Formula  System  Functional  Remark  Result
gaseous AlCl2(OEt)  name: dichloro(ethoxo)aluminium  ωB97M-V//ωB97X-D3(BJ)  -  weight of O-centered 2p orbitals in the vertical-ionization hole orbital 64 %; weight of C-centered 2p orbitals in the vertical-ionization hole orbital 19 %; weight of H-centered 1s orbitals in the vertical-ionization hole orbital 7 %; weight of Cl-centered 3p orbitals in the vertical-ionization hole orbital 5 %; r.m.s. radius of the orbital that loses an electron on vertical ionisation 1.6 Å
gaseous ZnCl(OH)  name: chloro(hydroxo)zinc  ωB97M-V//ωB97X-D3(BJ)  -  weight of O-centered 2p orbitals in the vertical-ionization hole orbital 76 %; weight of Cl-centered 3p orbitals in the vertical-ionization hole orbital 19 %; r.m.s. radius of the orbital that loses an electron on vertical ionisation 1.8 Å
gaseous Mg(OMe)2  name: dimethoxomagnesium  ωB97M-V//ωB97X-D3(BJ)  -  weight of O-centered 2p orbitals in the vertical-ionization hole orbital 77 %; weight of H-centered 1s orbitals in the vertical-ionization hole orbital 15 %; weight of C-centered 2p orbitals in the vertical-ionization hole orbital 6 %; r.m.s. radius of the orbital that loses an electron on vertical ionisation 2.5 Å
gaseous HfCl3(OtBu)  name: (tert-butoxo)trichlorohafnium  ωB97M-V//ωB97X-D3(BJ)  -  weight of O-centered 2p orbitals in the vertical-ionization hole orbital 46 %; weight of C-centered 2p orbitals in the vertical-ionization hole orbital 28 %; weight of Cl-centered 3p orbitals in the vertical-ionization hole orbital 14 %; weight of H-centered 1s orbitals in the vertical-ionization hole orbital 5 %; r.m.s. radius of the orbital that loses an electron on vertical ionisation 2.1 Å
gaseous ReO3H  name: hydridotrioxorhenium  ωB97M-V//ωB97X-D3(BJ)  -  weight of O-centered 2p orbitals in the vertical-ionization hole orbital 98 %; r.m.s. radius of the orbital that loses an electron on vertical ionisation 1.6 Å
gaseous ClO2  name: chlorine dioxide  ωB97M-V//ωB97X-D3(BJ)  -  weight of O-centered 2p orbitals in the vertical-ionization hole orbital 61 %; weight of Cl-centered 3p orbitals in the vertical-ionization hole orbital 38 %; r.m.s. radius of the orbital that loses an electron on vertical ionisation 1.4 Å
gaseous Cd(OH)2  name: dihydroxocadmium  ωB97M-V//ωB97X-D3(BJ)  -  weight of O-centered 2p orbitals in the vertical-ionization hole orbital 96 %; r.m.s. radius of the orbital that loses an electron on vertical ionisation 1.1 Å
gaseous WO2Br2  name: dibromodioxotungsten  ωB97M-V//ωB97X-D3(BJ)  -  weight of O-centered 2p orbitals in the vertical-ionization hole orbital 92 %; weight of Br-centered 4p orbitals in the vertical-ionization hole orbital 7 %; r.m.s. radius of the orbital that loses an electron on vertical ionisation 1.7 Å
gaseous CCl3O  name: trichloromethoxy radical  ωB97M-V//ωB97X-D3(BJ)  -  weight of O-centered 2p orbitals in the vertical-ionization hole orbital 61 %; weight of Cl-centered 3p orbitals in the vertical-ionization hole orbital 38 %; r.m.s. radius of the orbital that loses an electron on vertical ionisation 1.7 Å
gaseous In(OAc)3  name: tris(acetato)indium  ωB97M-V//ωB97X-D3(BJ)  -  weight of O-centered 2p orbitals in the vertical-ionization hole orbital 93 %; r.m.s. radius of the orbital that loses an electron on vertical ionisation 2.4 Å
gaseous Hf(OH)4  name: tetrahydroxohafnium  ωB97M-V//ωB97X-D3(BJ)  -  weight of O-centered 2p orbitals in the vertical-ionization hole orbital 99 %; r.m.s. radius of the orbital that loses an electron on vertical ionisation 2.0 Å
gaseous FeOCl  name: chlorooxoiron  ωB97M-V//ωB97X-D3(BJ)  a ground state's spin is unsure; spin-contaminated  weight of O-centered 2p orbitals in the vertical-ionization hole orbital 93 %; weight of Fe-centered 3d orbitals in the vertical-ionization hole orbital 4 %; r.m.s. radius of the orbital that loses an electron on vertical ionisation 1.1 Å
gaseous Si(O)MeF  name: fluoro(methyl)oxosilicon  ωB97M-V//ωB97X-D3(BJ)  -  weight of O-centered 2p orbitals in the vertical-ionization hole orbital 85 %; weight of Si-centered 3p orbitals in the vertical-ionization hole orbital 5 %; weight of C-centered 2p orbitals in the vertical-ionization hole orbital 4 %; r.m.s. radius of the orbital that loses an electron on vertical ionisation 1.2 Å
gaseous AlF(OH)2  name: fluorodihydroxoaluminium  ωB97M-V//ωB97X-D3(BJ)  -  weight of O-centered 2p orbitals in the vertical-ionization hole orbital 99 %; r.m.s. radius of the orbital that loses an electron on vertical ionisation 1.7 Å
gaseous FNO2  name: nitryl fluoride  ωB97M-V//ωB97X-D3(BJ)  -  weight of O-centered 2p orbitals in the vertical-ionization hole orbital 89 %; weight of F-centered 2p orbitals in the vertical-ionization hole orbital 10 %; r.m.s. radius of the orbital that loses an electron on vertical ionisation 1.4 Å
gaseous Mg(OH)(OMe)  name: hydroxo(methoxo)magnesium  ωB97M-V//ωB97X-D3(BJ)  -  weight of O-centered 2p orbitals in the vertical-ionization hole orbital 76 %; weight of H-centered 1s orbitals in the vertical-ionization hole orbital 15 %; weight of C-centered 2p orbitals in the vertical-ionization hole orbital 6 %; r.m.s. radius of the orbital that loses an electron on vertical ionisation 1.3 Å